Sr2Na4Se3S (Cm, No. 8)
functional: SevenNet-0 (machine-learned potential)
S-wave velocity of the polycrystalline material: 2.299 km s⁻¹
Debye temperature ΘD from the average sound velocity: 252.1 K

TiAl2 (I41/amd), (001) surface, 12.1 Å film
functional: DFT-LDA
remark: doubtful: it includes the strain energy of another functional's geometry
γ_surf: 1.87 J m-2

SrZrPI (R3m, No. 160), (11-20)-oriented surface, 4.0 Å thin film
functional: HSE
remark: doubtful: this k-mesh is coarse for a metal
E_vac − E_CBM: 2.50 eV

Y4PtAl3 (Pmm2), neutral Al-on-Pt antisite, 32-atom cell
functional: optB88-vdW
DOS within ~0.4 eV of EF: 0.890 states/eV per atom

Hf3ZrS8, Te_S (next to 2 Hf and 1 Zr) in a sheet, 1/24 substitution
functional: mTASK
IP: 6.56 eV

SrRhZn (Pnma, No. 62)
functional: GGA-PBEsol
bulk modulus B: 72 GPa

Ag2ZnSiS4 (C2, No. 5)
functional: HSE
average volume per atom: 21.1 Å3/atom

Ag3PS4 (Pmn2_1, No. 31), Mg_P, 1/4 substitution
functional: DFT-LDA
remark: doubtful: it includes the strain energy of another functional's geometry
ΔE_sub: 0.77 eV